Simulation summary

According to r²SCAN, a (010)-oriented orthorhombic SrMg5In2 surface [Immm] (13.0 Å film) has a surface energy σ of 0.66 J/m^2.
At the HSE06 level, a (10-10)-oriented rhombohedral YAgAl4Ge2 surface [R-3m] (6.1 Å film) shows a calculated band-gap energy of 0.00 eV.
At the r²SCAN level, orthorhombic TeSeO4 [Ima2] shows a conduction-band effective mass of 0.51 m0.
At the MS-PBEl level, a (110)-oriented tetragonal Mg4Rh5Zn surface [P4/mmm] (8.7 Å film) (remark: doubtful: it includes the strain energy of another functional's geometry) shows a surface energy σ of 1.66 J/m^2.
At the PBEsol level, orthorhombic WNiSi [Pnma] shows a calculated band-gap energy of 0.00 eV.
At the vdW-DF2 level, neutral arsenic on the zirconium site (As(Zr)) (14-fold site) in trigonal Zr6RhAs2 [P31m] (27-atom cell) shows an electronic density of states near the Fermi level (within about 0.4 eV) of 0.744 states/eV per atom.
At the optB86b-vdW level, a (110)-oriented tetragonal Sc5Ir4Pd surface [P4/mmm] (8.9 Å film) shows a calculated band-gap energy of 0.00 eV.
According to HSE06, Ag2SnSe2Te [Cmc21] has a calculated minimum vertical band gap of 0.813 eV.